Relaxed structures from a DFT study of BCl3 adsorbed on GaAs(110), with one OH on each top Ga and one H on each top As

They can include metastable forms and reference structures, such as a clean host or a free molecule. Learned potentials proposed many of the starting structures, and made any amorphous part.

A slab (As30BCl3Ga30H24O12), relaxed in r2SCAN+rVV10 with the first 42 atoms held:
100
Lattice="11.9803 0 0 0 11.2952 0 0 0 33" pbc="T T F"
H 0.693 4.458 5.005
H 4.683 4.457 5.003
H 8.671 4.458 5
H 0.688 10.106 5.002
H 4.677 10.106 5
H 8.676 10.107 5.001
O 3.862 4.509 5.504
O 7.853 4.507 5.505
O 11.853 4.505 5.507
O 3.858 10.156 5.505
O 7.857 10.155 5.505
O 11.848 10.156 5.504
H 2.028 2.266 5.864
H 6.022 2.264 5.863
H 10.014 2.266 5.864
H 2.027 7.912 5.863
H 6.022 7.912 5.863
H 10.016 7.911 5.863
Ga 0.007 5.607 6.942
Ga 4 5.609 6.94
Ga 7.993 5.608 6.941
Ga 0.006 11.257 6.94
Ga 3.999 11.257 6.94
Ga 7.994 11.256 6.94
As 2.003 1.36 7.065
As 5.997 1.359 7.064
As 9.991 1.36 7.066
As 2.004 7.007 7.065
As 5.997 7.007 7.065
As 9.991 7.006 7.065
Ga 1.995 2.848 9.015
Ga 5.989 2.847 9.014
Ga 9.982 2.848 9.015
As 0 4.254 8.992
As 3.993 4.253 8.988
As 7.986 4.253 8.988
Ga 1.995 8.495 9.015
Ga 5.989 8.495 9.014
Ga 9.983 8.493 9.014
As -0.001 9.901 8.988
As 3.993 9.901 8.988
As 7.987 9.9 8.988
Ga 0.018 0.026 10.964
Ga 7.95 0.015 10.982
As 2.01 1.421 10.997
As 5.974 1.434 10.999
As 9.977 1.403 10.985
Ga 0.007 5.649 11.01
Ga 3.986 5.644 10.99
Ga 7.993 5.658 10.981
As 2.003 7.072 11.009
As 5.987 7.059 11.004
As 9.984 7.077 10.994
Ga 4.001 11.28 11.002
As 7.996 4.205 12.946
Ga 9.964 8.625 12.887
As 0.029 9.922 12.947
Ga 2.02 2.791 13.026
Ga 5.974 2.792 13.043
Ga 9.999 2.796 12.988
As 0.009 4.213 13.012
As 3.989 4.229 12.969
Ga 1.998 8.483 13.013
Ga 5.976 8.463 13.008
As 4.006 9.907 13.034
As 7.924 9.95 13.01
Ga 8.061 5.718 14.831
As 9.982 7.168 14.81
As 9.975 1.265 14.922
Ga 4.244 0.108 14.992
Ga 7.765 0.177 14.955
As 2.042 1.27 14.975
Ga 3.923 5.505 15.049
Ga 11.877 5.659 14.975
As 5.951 6.907 14.963
As 1.963 6.971 14.981
Ga 0.017 11.163 15.045
As 5.993 1.778 15.22
H 2.016 2.229 16.139
H 10.029 2.179 16.116
H 9.906 7.964 16.083
H 6.04 7.742 16.207
H 1.937 7.877 16.182
O 4.682 10.087 16.241
O 0.064 9.895 16.329
H 6.258 10.074 16.293
O 7.281 10.165 16.333
O 11.223 4.601 16.378
O 8.648 4.66 16.42
O 3.681 4.454 16.497
H 9.678 4.59 16.487
H 4.376 3.793 16.6
H 8.248 3.789 16.555
H 11.375 10.042 17.01
H 11.721 4.624 17.201
H 4.557 10.349 17.164
B 7.735 10.023 17.725
Cl 9.334 10.977 17.931
Cl 8.028 8.223 18.098
Cl 6.451 10.718 18.872

A slab (As30BCl3Ga30H24O12), relaxed in r2SCAN+rVV10 with the first 42 atoms held:
100
Lattice="11.9803 0 0 0 11.2952 0 0 0 33" pbc="T T F"
H 0.693 4.458 5.005
H 4.683 4.457 5.003
H 8.671 4.458 5
H 0.688 10.106 5.002
H 4.677 10.106 5
H 8.676 10.107 5.001
O 3.862 4.509 5.504
O 7.853 4.507 5.505
O 11.853 4.505 5.507
O 3.858 10.156 5.505
O 7.857 10.155 5.505
O 11.848 10.156 5.504
H 2.028 2.266 5.864
H 6.022 2.264 5.863
H 10.014 2.266 5.864
H 2.027 7.912 5.863
H 6.022 7.912 5.863
H 10.016 7.911 5.863
Ga 0.007 5.607 6.942
Ga 4 5.609 6.94
Ga 7.993 5.608 6.941
Ga 0.006 11.257 6.94
Ga 3.999 11.257 6.94
Ga 7.994 11.256 6.94
As 2.003 1.36 7.065
As 5.997 1.359 7.064
As 9.991 1.36 7.066
As 2.004 7.007 7.065
As 5.997 7.007 7.065
As 9.991 7.006 7.065
Ga 1.995 2.848 9.015
Ga 5.989 2.847 9.014
Ga 9.982 2.848 9.015
As 0 4.254 8.992
As 3.993 4.253 8.988
As 7.986 4.253 8.988
Ga 1.995 8.495 9.015
Ga 5.989 8.495 9.014
Ga 9.983 8.493 9.014
As -0.001 9.901 8.988
As 3.993 9.901 8.988
As 7.987 9.9 8.988
Ga 0.015 0.033 10.959
Ga 7.948 0.02 10.979
As 2.009 1.422 10.992
As 5.975 1.441 11.003
As 9.973 1.409 10.993
Ga 0.005 5.642 11.013
Ga 3.984 5.641 10.991
Ga 7.994 5.643 10.999
As 5.989 7.049 10.996
As 1.998 7.067 11.008
As 9.982 7.071 10.988
Ga 4.002 11.287 10.996
Ga 9.968 8.645 12.855
As 0.029 9.939 12.945
Ga 2.018 2.788 13.019
Ga 9.995 2.786 13.013
As 0.007 4.207 13.02
As 3.99 4.217 12.965
As 7.996 4.202 12.991
Ga 1.99 8.485 13.005
Ga 5.97 8.465 12.983
As 3.997 9.9 13.014
As 7.918 9.95 13.001
Ga 5.975 2.776 13.067
Ga 8.052 5.76 14.844
As 9.985 7.197 14.771
As 5.927 6.918 14.936
Ga 4.235 0.087 14.969
Ga 7.74 0.147 14.967
As 2.037 1.263 14.964
As 9.948 1.254 14.954
Ga 3.913 5.499 15.033
Ga 11.868 5.686 14.964
As 1.963 6.977 14.972
Ga 0.007 11.171 15.056
As 5.97 1.748 15.239
H 9.94 7.998 16.041
H 2.041 2.221 16.131
H 9.944 2.18 16.14
H 5.973 7.76 16.174
H 1.944 7.881 16.173
O 4.655 10.063 16.23
O 0.123 9.9 16.332
H 6.209 10.032 16.29
O 7.241 10.095 16.324
O 11.167 4.764 16.427
O 3.698 4.456 16.492
O 8.598 4.822 16.541
H 4.39 3.788 16.574
H 9.626 4.746 16.574
H 11.752 4.193 16.934
H 11.403 9.979 16.994
H 4.498 10.315 17.15
H 8.336 5.341 17.316
B 7.706 9.898 17.695
Cl 9.337 10.773 17.919
Cl 7.96 8.048 18.027
Cl 6.46 10.554 18.893

A slab (As30BCl3Ga30H24O12), relaxed in r2SCAN+rVV10 with the first 42 atoms held:
100
Lattice="11.9803 0 0 0 11.2952 0 0 0 33" pbc="T T F"
H 0.693 4.458 5.005
H 4.683 4.457 5.003
H 8.671 4.458 5
H 0.688 10.106 5.002
H 4.677 10.106 5
H 8.676 10.107 5.001
O 3.862 4.509 5.504
O 7.853 4.507 5.505
O 11.853 4.505 5.507
O 3.858 10.156 5.505
O 7.857 10.155 5.505
O 11.848 10.156 5.504
H 2.028 2.266 5.864
H 6.022 2.264 5.863
H 10.014 2.266 5.864
H 2.027 7.912 5.863
H 6.022 7.912 5.863
H 10.016 7.911 5.863
Ga 0.007 5.607 6.942
Ga 4 5.609 6.94
Ga 7.993 5.608 6.941
Ga 0.006 11.257 6.94
Ga 3.999 11.257 6.94
Ga 7.994 11.256 6.94
As 2.003 1.36 7.065
As 5.997 1.359 7.064
As 9.991 1.36 7.066
As 2.004 7.007 7.065
As 5.997 7.007 7.065
As 9.991 7.006 7.065
Ga 1.995 2.848 9.015
Ga 5.989 2.847 9.014
Ga 9.982 2.848 9.015
As 0 4.254 8.992
As 3.993 4.253 8.988
As 7.986 4.253 8.988
Ga 1.995 8.495 9.015
Ga 5.989 8.495 9.014
Ga 9.983 8.493 9.014
As -0.001 9.901 8.988
As 3.993 9.901 8.988
As 7.987 9.9 8.988
Ga 0.018 0.019 10.97
Ga 7.952 0.008 10.99
As 2.01 1.42 10.997
As 5.972 1.425 10.987
As 9.978 1.397 10.987
Ga 0.004 5.648 11.011
Ga 3.986 5.656 10.984
Ga 7.998 5.658 10.981
As 1.999 7.074 11.009
As 5.993 7.063 11.008
As 9.984 7.081 10.995
Ga 3.998 11.275 11.002
As 7.997 4.184 12.932
Ga 9.957 8.62 12.897
Ga 2.027 2.807 13.015
Ga 5.96 2.794 13.013
Ga 10.006 2.777 12.997
As 0.007 4.21 13.012
As 3.992 4.251 12.964
Ga 1.996 8.481 13.014
Ga 5.984 8.47 13.015
As 0.026 9.918 12.958
As 4.005 9.904 13.036
As 7.926 9.962 13.035
Ga 8.062 5.679 14.821
As 9.975 7.142 14.807
Ga 4.245 0.128 14.976
Ga 7.757 0.218 14.972
As 2.052 1.292 14.961
As 9.989 1.254 14.951
Ga 11.881 5.648 14.981
As 5.972 6.911 14.976
As 1.964 6.968 14.984
Ga 0.047 11.176 15.05
Ga 3.932 5.513 15.057
As 5.975 1.81 15.19
H 2.027 2.243 16.131
H 10.066 2.181 16.132
H 9.877 7.953 16.074
H 6.072 7.762 16.212
H 1.926 7.88 16.181
O 4.713 10.128 16.241
O 8.644 4.625 16.419
O 11.227 4.595 16.382
O 0.199 9.969 16.379
H 6.261 10.167 16.381
O 7.29 10.261 16.406
O 3.699 4.453 16.499
H 9.67 4.561 16.495
H 4.391 3.786 16.586
H 8.246 3.758 16.589
H 11.424 9.985 16.983
H 11.747 4.57 17.192
H 4.439 10.284 17.153
B 7.765 10.413 17.786
Cl 9.372 9.463 17.981
Cl 8.105 0.928 18.16
Cl 6.493 9.738 18.933

A slab (As30BCl3Ga30H24O12), relaxed in r2SCAN+rVV10 with the first 42 atoms held:
100
Lattice="11.9803 0 0 0 11.2952 0 0 0 33" pbc="T T F"
H 0.693 4.458 5.005
H 4.683 4.457 5.003
H 8.671 4.458 5
H 0.688 10.106 5.002
H 4.677 10.106 5
H 8.676 10.107 5.001
O 3.862 4.509 5.504
O 7.853 4.507 5.505
O 11.853 4.505 5.507
O 3.858 10.156 5.505
O 7.857 10.155 5.505
O 11.848 10.156 5.504
H 2.028 2.266 5.864
H 6.022 2.264 5.863
H 10.014 2.266 5.864
H 2.027 7.912 5.863
H 6.022 7.912 5.863
H 10.016 7.911 5.863
Ga 0.007 5.607 6.942
Ga 4 5.609 6.94
Ga 7.993 5.608 6.941
Ga 0.006 11.257 6.94
Ga 3.999 11.257 6.94
Ga 7.994 11.256 6.94
As 2.003 1.36 7.065
As 5.997 1.359 7.064
As 9.991 1.36 7.066
As 2.004 7.007 7.065
As 5.997 7.007 7.065
As 9.991 7.006 7.065
Ga 1.995 2.848 9.015
Ga 5.989 2.847 9.014
Ga 9.982 2.848 9.015
As 0 4.254 8.992
As 3.993 4.253 8.988
As 7.986 4.253 8.988
Ga 1.995 8.495 9.015
Ga 5.989 8.495 9.014
Ga 9.983 8.493 9.014
As -0.001 9.901 8.988
As 3.993 9.901 8.988
As 7.987 9.9 8.988
Ga 3.989 0.026 10.967
Ga 7.99 0.022 10.981
As 1.99 1.429 11.001
As 5.991 1.427 11.008
As 9.993 1.427 10.981
Ga 3.99 5.621 11.014
Ga 7.971 5.646 10.995
Ga 0.015 5.664 10.989
As 2.012 7.066 11.004
As 5.98 7.057 10.977
As 9.976 7.054 11.003
Ga 0.005 11.292 10.997
Ga 5.988 8.613 12.847
Ga 9.991 2.9 12.926
Ga 1.989 2.787 13.042
As 4.013 4.183 13.013
As 7.928 4.204 12.979
As 0.028 4.255 12.986
Ga 2.033 8.483 12.998
Ga 9.964 8.496 12.977
As 0.005 9.864 12.994
As 3.979 9.948 12.963
As 8.003 9.951 12.998
Ga 5.972 2.671 13.132
As 9.96 1.421 14.82
As 5.985 7.182 14.792
Ga 7.902 5.72 14.869
As 9.986 6.975 14.946
Ga 7.885 0.095 15.006
As 2.021 1.24 14.964
Ga 0.035 5.608 15.012
Ga 4.12 5.636 14.969
As 2.055 6.978 14.97
Ga 11.904 11.247 15.002
Ga 4.189 11.264 15.025
As 5.989 1.561 15.295
H 10.028 2.352 16.004
H 6.018 8.025 16.035
H 1.948 2.186 16.139
H 9.968 7.843 16.173
H 2.051 7.885 16.169
O 4.08 9.92 16.257
O 11.48 10.03 16.305
H 9.24 10.069 16.435
H 4.465 3.783 16.505
O 4.762 4.7 16.451
H 6.262 4.703 16.547
O 7.298 4.848 16.518
O 8.306 10.332 16.495
Cl 0 4.343 16.8
H 7.762 4.167 17.033
H 4.387 10.191 17.128
H 11.549 10.404 17.191
H 8.23 0.077 17.599
O 8.08 0.955 18.113
B 9.1 1.643 18.561
Cl 10.746 0.999 18.777
Cl 8.873 3.362 18.98

A slab (As30BCl3Ga30H24O12), relaxed in r2SCAN+rVV10 with the first 42 atoms held:
100
Lattice="11.9803 0 0 0 11.2952 0 0 0 33" pbc="T T F"
H 0.693 4.458 5.005
H 4.683 4.457 5.003
H 8.671 4.458 5
H 0.688 10.106 5.002
H 4.677 10.106 5
H 8.676 10.107 5.001
O 3.862 4.509 5.504
O 7.853 4.507 5.505
O 11.853 4.505 5.507
O 3.858 10.156 5.505
O 7.857 10.155 5.505
O 11.848 10.156 5.504
H 2.028 2.266 5.864
H 6.022 2.264 5.863
H 10.014 2.266 5.864
H 2.027 7.912 5.863
H 6.022 7.912 5.863
H 10.016 7.911 5.863
Ga 0.007 5.607 6.942
Ga 4 5.609 6.94
Ga 7.993 5.608 6.941
Ga 0.006 11.257 6.94
Ga 3.999 11.257 6.94
Ga 7.994 11.256 6.94
As 2.003 1.36 7.065
As 5.997 1.359 7.064
As 9.991 1.36 7.066
As 2.004 7.007 7.065
As 5.997 7.007 7.065
As 9.991 7.006 7.065
Ga 1.995 2.848 9.015
Ga 5.989 2.847 9.014
Ga 9.982 2.848 9.015
As 0 4.254 8.992
As 3.993 4.253 8.988
As 7.986 4.253 8.988
Ga 1.995 8.495 9.015
Ga 5.989 8.495 9.014
Ga 9.983 8.493 9.014
As -0.001 9.901 8.988
As 3.993 9.901 8.988
As 7.987 9.9 8.988
Ga 4.028 0.028 10.973
Ga 11.959 0.032 10.974
As 1.997 1.419 10.98
As 6.003 1.442 11.015
As 9.968 1.431 11.009
Ga 4.017 5.645 10.99
Ga 7.98 5.605 11.023
Ga 11.961 5.663 10.995
As 2.003 7.05 10.973
As 6.003 7.054 10.995
As 9.96 7.058 10.995
Ga 7.968 11.29 10.997
Ga 2.023 8.621 12.828
Ga 2.005 2.904 12.916
As 4.051 4.208 12.966
As 7.96 4.158 13.02
As 11.96 4.26 13.019
Ga 5.977 8.48 12.975
Ga 9.955 8.516 12.951
As 7.956 9.909 13.012
As 11.957 9.917 12.964
As 4.031 9.954 12.979
Ga 9.985 2.781 13.06
Ga 5.986 2.66 13.163
As 2.035 1.408 14.803
As 2.053 7.183 14.756
Ga 3.891 5.625 14.928
Ga 0.082 5.816 14.897
As 5.959 6.954 14.943
As 9.943 7.013 14.909
Ga 4.093 0.056 15.018
As 9.962 1.236 14.991
Ga 7.971 5.567 14.996
Ga 0.084 11.275 15
Ga 7.785 11.267 15.068
As 5.962 1.557 15.338
H 1.967 2.277 16.032
H 2.123 8.012 16.001
H 9.847 7.943 16.084
H 10.027 2.186 16.16
H 6.003 7.848 16.153
O 7.9 9.896 16.276
O 3.212 4.723 16.413
O 3.494 10.218 16.356
O 0.613 4.77 16.508
O 0.541 10.244 16.475
H 1.638 4.715 16.558
H 1.514 10.284 16.571
H 3.734 3.969 16.709
Cl 8.113 4.425 16.854
H 0.195 8.964 17.102
H 4.092 10.164 17.107
H 8.071 10.182 17.178
H 0.276 5.153 17.342
O 0.106 8.007 17.5
B 11.191 7.767 18.431
Cl 11.022 6.084 19.015
Cl 10.111 8.975 19.128

A slab (As30Ga30H24O12), relaxed in r2SCAN+rVV10 with the first 42 atoms held:
96
Lattice="11.9803 0 0 0 11.2952 0 0 0 29" pbc="T T F"
H 0.693 4.458 5.005
H 4.683 4.457 5.003
H 8.671 4.458 5
H 0.688 10.106 5.002
H 4.677 10.106 5
H 8.676 10.107 5.001
O 3.862 4.509 5.504
O 7.853 4.507 5.505
O 11.853 4.505 5.507
O 3.858 10.156 5.505
O 7.857 10.155 5.505
O 11.848 10.156 5.504
H 2.028 2.266 5.864
H 6.022 2.264 5.863
H 10.014 2.266 5.864
H 2.027 7.912 5.863
H 6.022 7.912 5.863
H 10.016 7.911 5.863
Ga 0.007 5.607 6.942
Ga 4 5.609 6.94
Ga 7.993 5.608 6.941
Ga 0.006 11.257 6.94
Ga 3.999 11.257 6.94
Ga 7.994 11.256 6.94
As 2.003 1.36 7.065
As 5.997 1.359 7.064
As 9.991 1.36 7.066
As 2.004 7.007 7.065
As 5.997 7.007 7.065
As 9.991 7.006 7.065
Ga 1.995 2.848 9.015
Ga 5.989 2.847 9.014
Ga 9.982 2.848 9.015
As 0 4.254 8.992
As 3.993 4.253 8.988
As 7.986 4.253 8.988
Ga 1.995 8.495 9.015
Ga 5.989 8.495 9.014
Ga 9.983 8.493 9.014
As -0.001 9.901 8.988
As 3.993 9.901 8.988
As 7.987 9.9 8.988
Ga 0.017 0.022 10.975
Ga 7.951 0.019 10.976
As 2.009 1.423 10.997
As 5.973 1.435 11.008
As 9.978 1.409 10.986
Ga 3.993 5.631 11.001
Ga 0.012 5.66 10.997
Ga 7.979 5.655 10.98
As 2.01 7.068 11.01
As 5.983 7.057 10.996
As 9.981 7.068 10.991
Ga 4.002 11.281 11.005
As 7.964 4.195 12.948
Ga 9.954 8.629 12.869
Ga 2.013 2.812 13.012
Ga 9.999 2.838 12.964
As 0.011 4.242 13.002
As 4.011 4.216 12.993
Ga 2.006 8.485 13.01
Ga 5.988 8.486 12.977
As 0.027 9.918 12.967
As 4.006 9.906 13.032
As 7.934 9.959 12.991
Ga 5.971 2.72 13.108
Ga 8.036 5.732 14.804
As 9.96 7.177 14.807
As 2.038 1.29 14.943
As 9.952 1.31 14.871
As 5.947 6.956 14.95
Ga 7.816 0.052 15.041
Ga 11.86 5.679 14.976
As 1.959 6.975 14.985
Ga 11.974 11.238 15.03
Ga 4.196 0.029 15.052
Ga 3.929 5.521 15.057
As 6.004 1.641 15.277
H 2.004 2.243 16.116
H 10.026 2.202 16.088
H 9.86 8 16.06
H 1.953 7.887 16.18
H 6.033 7.858 16.15
O 4.22 10.015 16.331
H 8.204 3.746 16.43
O 8.584 4.637 16.402
O 11.172 4.713 16.419
O 8.087 10.15 16.397
H 4.414 3.741 16.5
O 3.78 4.469 16.52
H 9.608 4.57 16.469
O 11.929 10.132 16.467
H 11.754 4.065 16.829
H 7.3 10.074 16.947
H 11.045 10.106 16.851
H 3.868 10.305 17.177

A slab (As30Ga30H24O12), relaxed in r2SCAN+rVV10 with the first 42 atoms held:
96
Lattice="11.9803 0 0 0 11.2952 0 0 0 29" pbc="T T F"
H 0.693 4.458 5.005
H 4.683 4.457 5.003
H 8.671 4.458 5
H 0.688 10.106 5.002
H 4.677 10.106 5
H 8.676 10.107 5.001
O 3.862 4.509 5.504
O 7.853 4.507 5.505
O 11.853 4.505 5.507
O 3.858 10.156 5.505
O 7.857 10.155 5.505
O 11.848 10.156 5.504
H 2.028 2.266 5.864
H 6.022 2.264 5.863
H 10.014 2.266 5.864
H 2.027 7.912 5.863
H 6.022 7.912 5.863
H 10.016 7.911 5.863
Ga 0.007 5.607 6.942
Ga 4 5.609 6.94
Ga 7.993 5.608 6.941
Ga 0.006 11.257 6.94
Ga 3.999 11.257 6.94
Ga 7.994 11.256 6.94
As 2.003 1.36 7.065
As 5.997 1.359 7.064
As 9.991 1.36 7.066
As 2.004 7.007 7.065
As 5.997 7.007 7.065
As 9.991 7.006 7.065
Ga 1.995 2.848 9.015
Ga 5.989 2.847 9.014
Ga 9.982 2.848 9.015
As 0 4.254 8.992
As 3.993 4.253 8.988
As 7.986 4.253 8.988
Ga 1.995 8.495 9.015
Ga 5.989 8.495 9.014
Ga 9.983 8.493 9.014
As -0.001 9.901 8.988
As 3.993 9.901 8.988
As 7.987 9.9 8.988
Ga 0.016 0.022 10.975
Ga 7.95 0.022 10.972
As 2.01 1.424 10.989
As 5.973 1.436 11.011
As 9.978 1.408 10.991
Ga 4 5.641 10.993
Ga 7.983 5.644 10.99
Ga 0.003 5.663 10.994
As 2.009 7.066 11.01
As 5.989 7.058 10.996
As 9.977 7.07 10.991
Ga 4.002 11.278 11.01
Ga 9.962 8.624 12.875
Ga 10.003 2.801 12.999
Ga 2.015 2.859 12.968
As 4.028 4.229 12.981
As 7.976 4.182 12.966
As 11.975 4.245 12.995
Ga 2.01 8.488 13.007
Ga 5.976 8.484 12.978
As 0.03 9.921 12.968
As 7.931 9.942 12.972
Ga 5.972 2.714 13.117
As 4.001 9.918 13.05
Ga 8.05 5.737 14.811
As 9.974 7.186 14.821
As 9.966 1.246 14.913
As 2.047 1.372 14.891
Ga 7.796 0.002 15.017
Ga 11.866 5.677 14.973
As 1.97 6.964 14.974
As 5.958 6.958 14.952
Ga 0.066 11.246 15.031
Ga 4.153 0.072 15.076
Ga 3.942 5.517 15.052
As 6.015 1.625 15.286
H 10.025 2.157 16.119
H 2.016 2.308 16.076
H 6.086 7.87 16.142
H 9.902 8.026 16.063
H 1.986 7.86 16.182
O 7.822 9.972 16.282
H 8.214 3.747 16.428
O 8.596 4.636 16.407
O 11.181 4.701 16.413
O 3.811 10.182 16.427
H 4.425 3.736 16.498
O 3.794 4.467 16.516
H 9.622 4.565 16.468
O 0.133 10.141 16.466
H 11.758 4.038 16.803
H 1.03 10.118 16.822
H 4.543 10.124 17.048
H 8.075 10.289 17.154
